First-principles data

We ran HSE06 on a zinc substitutional on boron in BN [F-43m, cubic] (charge 0, spin 1/2, about C3v symmetry, nucleus: N with 3 B at 1.53 Å and 1 Zn at 1.86 Å, with the most spin) and found that its p-orbital spin population in the atom's PAW sphere is 0.301 electrons.
When a complex of a lanthanum substitutional on aluminum and a gallium substitutional on aluminum in corundum (Al2O3) (charge +1, spin 1/2, about C1 symmetry, nucleus: O with 3 Al at 1.87 to 2.00 Å and 1 O at 2.13 Å, with the most spin) is calculated with HSE06, the p-orbital spin population in the atom's PAW sphere is 0.495 electrons.
We ran HSE06 on a complex of a lanthanum substitutional on zirconium and a lanthanum substitutional on hafnium in hafnium zirconium oxide (HfZrO4) [Pc, monoclinic] (polar orthorhombic phase, Hf and Zr in alternate (001) planes, charge -1, spin 1/2, about C1 symmetry, nucleus: O with 1 Hf at 1.99 Å, 1 Zr at 2.15 Å, 1 O at 2.26 Å and 1 La at 2.57 Å, 2.26 Å from the atom with the most spin) (remark: this charge is never the stable one; the defect's images may have set the spin's place) and found that its p-orbital spin population in the atom's PAW sphere is 0.346 electrons.
We ran HSE06 on a complex of a magnesium substitutional on aluminum and a magnesium substitutional on aluminum in wurtzite AlN [P6_3mc, hexagonal] (charge 0, spin 1, about Cs symmetry, nucleus: N with 3 Al at 1.91 Å and 1 Mg at 2.29 Å, 3.2 Å from the atom with the most spin) and found that its p-orbital spin population in the atom's PAW sphere is 0.437 electrons.
When C on O's site next to Sc on Zr's site in monoclinic ZrO2 [P21/c] (charge 0, spin 1/2, on the O site with 3 Zr at a mean 2.09 Å, about C1 symmetry, nucleus: O with 1 C at 1.41 Å, 1 Sc at 2.12 Å and 2 Zr at 2.14 to 2.76 Å, 1.41 Å from the atom with the most spin) is calculated with HSE06 (remark: this charge is never the stable one), the p-orbital spin population in the atom's PAW sphere is 0.060 electrons.
When a complex of interstitial oxygen and interstitial oxygen in ferroelectric orthorhombic HfO2 (charge +1, spin 1/2, about C1 symmetry, nucleus: O with 3 Hf at 2.06 to 2.18 Å, 3.36 Å from the atom with the most spin) is calculated with HSE06 (remark: this charge is never the stable one; the electron may be partly the host's own), the p-orbital spin population in the atom's PAW sphere is 0.016 electrons.
We ran HSE06 on N on O's site next to a vacancy of Mg in MgO [Fm-3m] (charge -1, spin 1, about C2v symmetry, nucleus: O with 6 Mg at 2.09 to 2.15 Å, 2.97 Å from the atom with the most spin, mean of 4 alike) and found that its p-orbital spin population in the atom's PAW sphere is 0.022 electrons.
We ran HSE06 on a molybdenum substitutional on gallium in alpha-GaN (charge +2, spin 1/2, about Cs symmetry, nucleus: N with 1 Mo at 1.91 Å and 3 Ga at 2.01 to 2.05 Å, 1.91 Å from the atom with the most spin, mean of 2 alike) and found that its p-orbital spin population in the atom's PAW sphere is 0.004 electrons.
We ran HSE06 on Mg on Ga's site next to Mg on Ga's site in beta-Ga2O3 [C2/m] (charge 0, spin 1, on the Ga site with 4 O at a mean 1.84 Å and the Ga site with 6 O at a mean 2.00 Å, about C1 symmetry, nucleus: O with 2 Ga at 1.90 to 2.05 Å and 1 Mg at 1.99 Å, 3.17 Å from the atom with the most spin) and found that its p-orbital spin population in the atom's PAW sphere is 0.581 electrons.